Computed values

## Mg$_2$Si$_2$AsP$_3$ in No. 5, Al on the Si site
r²SCAN with HSE06 band edges results
(1-/0) defect level above the top of the valence band: 0.05 eV
(1-/0) defect level below the bottom of the conduction band: 1.88 eV

## zinkosite (zinc sulfate), Li on the Zn site
DD-RSH-CAM results
remark: further charges may be stable; By its imaginary polar vibration the perfect crystal would distort at 0 K, and these numbers are for the undistorted form
(1-/0) defect level above the top of the valence band: 2.20 eV
(1-/0) defect level below the bottom of the conduction band: 6.69 eV